Formula; Method; Result
(11-22) grain boundary in ruthenium doped interstitially with oxygen at position 3; HSE06 (our DFT code, on a learned potential's structure, coarse mesh); segregation energy per defect -0.18 eV
Σ5(210) grain boundary of Rh doped interstitially with S at site 1; r2SCAN (VASP, on a learned potential's structure, coarse mesh); segregation energy per defect -1.93 eV
a Σ3(111) grain boundary in Mo with O in hole 1, in a 2-fold cell; r2SCAN (VASP, on a learned potential's structure, cutoff ev: 450, mesh ang: 32, semicore: True); segregation energy per defect -2.65 eV
Σ17(410) grain boundary in Cu with S in hole 1 and O for its roomy atom; r2SCAN; "segregation energy per defect -0.97 eV; boundary energy -0.2 J/m²; excess volume 1.42 Å"
a (10-13) grain boundary in Ru with C for its roomy atom; HSE06 (VASP, on a learned potential's structure, coarse mesh); "segregation energy per defect 1.29 eV; boundary energy 1.97 J/m²"
Mo Σ5(310) GB with two S interstitials (sites 1 and 3); r2SCAN; "segregation energy per defect -2.45 eV; boundary energy -3.15 J/m²; excess volume 1.89 Å"
a Σ17(410) grain boundary in Cu with S in hole 1; r2SCAN; "segregation energy per defect -0.748 eV; boundary energy 0.525 J/m²; excess volume 0.868 Å; specific resistance 0.704 fΩ m²"
Σ3(111) grain boundary in Co with substitutional N at the tight site (4-fold supercell); r2SCAN (our DFT code); "segregation energy per defect 0.73 eV; boundary energy 0.72 J/m²"
C-doped Cu Σ5(210) grain boundary (interstitial site 2, 2× cell); r2SCAN (VASP, on a learned potential's structure, cutoff ev: 450, mesh ang: 32); "segregation energy per defect -0.93 eV; boundary energy 0.49 J/m²"
a Σ13(320) grain boundary in Cu with its roomy atom taken out and its tight atom taken out, in a 2-fold cell; r2SCAN; "segregation energy per defect -1.14 eV; boundary energy 0.876 J/m²; excess volume 0.280 Å; specific resistance 0.123 fΩ m²"